{"formula": "tetragonal Ga7La2Zn", "sg": "P-4m2", "xc": "r2SCAN meta-GGA", "unscreened plasma frequency [eV]": 4.27, "root-mean-square Fermi velocity [×10⁵ m/s]": 7.17, "bulk resistivity × electron mean free path [×10⁻¹⁶ Ω m²]": 20.9, "lowest Drude plasma frequency [eV]": 2.89, "maximum plasma frequency [eV]": 4.82, "ρ0λ along the best axis [×10⁻¹⁶ Ω m²]": 17.2}
{"formula": "orthorhombic MgSb", "sg": "Pbca", "xc": "r²SCAN+rVV10 shifted to the HSE06 gap", "refractive index n (λ → ∞)": 3.51, "optical dielectric constant": 12.3, "optical constant n at 589 nm": 4.94, "long-wavelength birefringence": 0.364, "refractive-index anisotropy at 589 nm": 1.132, "direct-transition absorption onset at α = 1 × 10⁴ cm⁻¹ [eV]": 1.61}
{"formula": "trigonal Cs3NpSe9U2", "sg": "P-3m1", "xc": "r²SCAN+rVV10", "5p-projected electron count per Cs site in the occupied bands": 6.0, "Cs 5p-band center vs. EF (occupied states) [eV]": -7.63, "6d-projected electron count per U site in the occupied bands": 2.7, "5f-projected electron count per U site in the occupied bands": 2.9, "U 5f-band center vs. EF (occupied states) [eV]": -0.91, "6d-projected electron count per Np site in the occupied bands": 2.5}
{"formula": "Na4VO4(OH)", "sg": "Pnma", "xc": "r2SCAN meta-GGA", "band-gap shift per unit pressure [meV/GPa]": 3.6, "calculated hydrostatic deformation potential of the gap (dE_g/dlnV) [eV]": -0.18, "calculated hydrostatic deformation potential of the lowest direct gap (dE/d ln V) [eV]": 0.05, "K [GPa]": 50.5}
{"formula": "monoclinic Co3MgO14P4", "sg": "P2_1/c", "xc": "HSE06 hybrid DFT", "max. abs. magnetic moment per Co atom (within atomic spheres) [μB]": 2.63}
{"formula": "rhombohedral Ba3O8Ta2", "sg": "R-3m", "xc": "r²SCAN + SOC", "SOC-induced valence-band spin splitting [meV]": 0.00, "valence-band spin-splitting coefficient α [eV Å]": 0.00, "SOC-induced conduction-band spin splitting [meV]": 0.00, "conduction band spin splitting parameter αc [eV Å]": 0.00}
{"formula": "triclinic C8H8HoNO9", "sg": "P-1", "xc": "r²SCAN+rVV10 shifted to the HSE06 gap", "refractive index n (λ → ∞)": 1.74, "optical dielectric constant": 3.03, "optical constant n at 589 nm": 1.78, "long-wavelength birefringence": 0.274, "refractive-index anisotropy at 589 nm": 0.313, "Abbe's number": 22}
{"formula": "hexagonal Sn2Zr", "sg": "P6_222", "xc": "r2SCAN meta-GGA", "rigidity modulus [GPa]": 65.5, "elastic modulus (E) [GPa]": 161, "Poisson's ratio ν": 0.23, "crystal density [g/cm³]": 8.00, "K [GPa]": 96.8, "universal anisotropy index A^U": 0.38}
{"formula": "orthorhombic Cu2LaPd", "sg": "Cmcm", "xc": "r2SCAN meta-GGA", "interband contribution to ε2 at 3 eV": 12, "interband contribution to ε2 at 5 eV": 7.3}
{"formula": "InGeO3", "sg": "P-31m", "xc": "r2SCAN meta-GGA", "energy separation ΔE to the next valence band [eV]": 1.00}
{"formula": "SrRhO3", "sg": "Cmcm", "xc": "r2SCAN meta-GGA", "ΔHf [eV/atom]": -1.85}
{"formula": "cubic Al7GaLa8O24", "sg": "Pm-3m", "xc": "r2SCAN meta-GGA", "Bader volume averaged over La sites [Å³]": 16.7, "Bader volume averaged over Ga sites [Å³]": 6.2, "Bader volume averaged over Al sites [Å³]": 3.0, "Bader volume averaged over O sites [Å³]": 11.6}
{"formula": "rhombohedral CaO4V2", "sg": "R3m", "xc": "r²SCAN+U", "CBM effective mass [mₑ]": 21.00}
{"formula": "tetragonal CCuFeY2", "sg": "P4/mmm", "xc": "r2SCAN meta-GGA", "lightness (L*)": 74, "a* value": -2, "b* value": 2, "chroma (C*ab)": 3}
{"formula": "monoclinic AcLiMgSe3", "sg": "P2_1/m", "xc": "r²SCAN shifted to the HSE06 gap", "calculated absorption threshold measured from the band-gap energy [eV]": 0.62, "direct-transition absorption onset at α = 10 × 10⁴ cm⁻¹ [eV]": 3.70, "direct contribution to the absorption coefficient at 589 nm [per μm]": 0.00, "ideal PCE at 0.5 μm absorber thickness (direct transitions only) [%]": 4.4}
{"formula": "hexagonal AlO4V", "sg": "P6_3mc", "xc": "r2SCAN meta-GGA", "hole effective mass in the ab plane [mₑ]": 2.6, "hole effective mass along c [mₑ]": 2.2}
{"formula": "tetragonal HfNV", "sg": "P4/nmm", "xc": "r2SCAN meta-GGA", "B0 [GPa]": 247}
{"formula": "YRu2Zn2B", "sg": "P4/mmm", "xc": "r2SCAN meta-GGA", "R(450 nm) [%]": 45, "R(550 nm) [%]": 48, "R(633 nm) [%]": 45, "R(650 nm) [%]": 43}
{"formula": "monoclinic Co3MgMnO8", "sg": "C2", "xc": "r²SCAN+U", "K/G": 1.73, "vl [km/s]": 6.54, "speed of sound (transverse waves) [km/s]": 3.74, "Debye sound velocity vD [km/s]": 4.15, "T_Debye [K]": 570, "glass limit of κ_lat [W m⁻¹ K⁻¹]": 1.7}
{"formula": "MgHfSb", "sg": "P4/nmm", "xc": "r2SCAN meta-GGA", "ρλ along the worst axis [×10⁻¹⁶ Ω m²]": 221}
{"formula": "monoclinic In4Sn2Sr3", "sg": "C2/m", "xc": "r2SCAN meta-GGA", "lightness (L*)": 81, "a* value": -2, "b* value": -2, "chroma (C*ab)": 3}
{"formula": "Pd3CuBe2", "sg": "P4/mmm", "xc": "r2SCAN meta-GGA", "hyperbolic bandwidth [eV]": 0.00, "mean interband ε″ (800–2500 nm)": 23}
{"formula": "monoclinic C8H8CuN6O4", "sg": "P2_1/c", "xc": "r²SCAN+rVV10", "intralayer electron effective mass [mₑ]": 1.7, "electron DOS effective mass [mₑ]": 2.1, "effective DOS Nc (T = 300 K) [per cm³]": 7.7e+19, "ΔE to next CB (same spin) [eV]": 0.14, "energy offset to the CBM of the other spin channel [eV]": 0.10, "mh* [mₑ]": 8.0}
{"formula": "cubic AlIrPdTi", "sg": "F-43m", "xc": "r2SCAN meta-GGA", "lightness (L*)": 71, "a* value": -3, "b* value": 1, "chroma (C*ab)": 3}